formula	symmetry	case	functional	result
tetragonal InAlP$_2$	P$\bar{4}$m2, tetragonal	Cd incorporated on the In sublattice ($\mathrm{Cd_{In}}$)	r²SCAN, against HSE06's band edges	acceptor ionization energy ΔE$_A$ from the valence band edge 0.14 eV; energy separation between the deepest defect level and the nearest band edge 0.14 eV
rhombohedral Cu$_3$O$_2$(11$\bar{2}$0) surface	R$\bar{3}$m, rhombohedral	-	DFT (r2SCAN)	H$_2$O adsorption energy using the regularized-restored SCAN (r²SCAN) functional -0.54 eV; NH$_3$ adsorption energy using the regularized-restored SCAN (r²SCAN) functional -0.68 eV; E$_{ads}$(H$_2$O) − E$_{ads}$(NH$_3$) (r2SCAN) 0.137 eV